compound, symmetry, method, average volume per atom [A^3/atom]
In2PAs, P-4m2, PET-OMAD-S (machine-learned potential), 26.8